Simulation summary

monoclinic (P21/c) Hf0.5Zr0.5O2 with C on 1.56% of the anion sites and compensating vacancies on 1.56% of the O sites (stress-free, one quasi-random Hf16Zr16CO62 cell) was studied in r²SCAN+rVV10, where its ⟨Z*⟩ of Hf equals 5.14 e, its ⟨Z*⟩ of Zr equals 5.21 e, its ⟨Z*⟩ of O equals -2.62 e and its ⟨Z*⟩ of C equals -3.42 e.